W₄Al₃ (I4/mmm) | r2SCAN | electronic DOS in a window of about ±0.2 eV centered on the Fermi energy 0.444 states/eV per atom
BaEr₂MnO₅ (Immm) | PBEsol | electronic DOS in a window of about ±0.2 eV centered on the Fermi energy 1.342 states/eV per atom | spin polarisation near the Fermi level -88.96 % | largest local magnetic moment (spin contribution) 3.222 μ_B
MoFeIr2 (P4/mmm), -1.2% uniaxial strain along [001] | optB86b-vdW | electronic DOS in a window of about ±0.2 eV centered on the Fermi energy 0.782 states/eV per atom | avg. Fermi velocity v_F 3.919 10⁵ m/s | strain energy per atom 2.662 meV/atom | σ (uniaxial, tension positive) -4.978 GPa
Ta (Im-3m) | TPSS | electronic DOS in a window of about ±0.2 eV centered on the Fermi energy 1.350 states/eV per atom | avg. Fermi velocity v_F 5.886 10⁵ m/s
Au₂Ag₂In (C2/c) | r2SCAN+SOC | electronic DOS in a window of about ±0.2 eV centered on the Fermi energy 0.308 states/eV per atom
Sr₂Ti₂O₅ (P4/mmm) | LAK | electronic DOS in a window of about ±0.2 eV centered on the Fermi energy 0.264 states/eV per atom
Y₂Mn₃FeSi₄ (P4̄m2), shear strain of +4.5% between the [001] and [110] directions | EV93 | electronic DOS in a window of about ±0.2 eV centered on the Fermi energy 0.516 states/eV per atom | spin polarisation near the Fermi level -17.22 % | largest local magnetic moment (spin contribution) 2.125 μ_B
Ni₇Al (Fm3̄m) | LDA | electronic DOS in a window of about ±0.2 eV centered on the Fermi energy 1.423 states/eV per atom | spin polarisation near the Fermi level -53.92 % | largest local magnetic moment (spin contribution) 0.391 μ_B